Relaxed structures from a DFT study of the aqueous cleavage of the W-O bond of WO2(OH)-OWO2OH (a cluster model of WO3) by OH⁻; 3 further explicit waters, hydrolysis

They can include metastable forms and fragments. Learned potentials proposed many of the starting structures.

The products' complex (9 H, 11 O and 2 W atoms, charge -1, singlet), relaxed in B3LYP-D4 in a continuum of water:
22
pbc="F F F"
O 0.371 -0.509 3.826
W -0.269 -0.982 2.276
O -0.875 -2.597 2.539
O 1.395 -1.388 1.39
O -1.939 0.02 2.404
W 1.764 0.11 -2.117
O 3.51 0.199 -2.045
O 1.072 1.422 -1.144
O 1.226 -1.424 -1.403
O 1.252 0.251 -3.946
O -1.031 -1.06 0.105
O 0.389 1.151 1.487
O -1.744 1.267 -1.058
H 1.462 -1.47 0.414
H -2.625 -0.134 1.737
H 0.678 1.218 0.541
H -2.098 1.931 -0.446
H -1.393 -0.206 -0.258
H 0.308 0.223 -4.18
H -0.335 1.79 1.579
H -0.323 -1.311 -0.536
H -0.795 1.5 -1.165
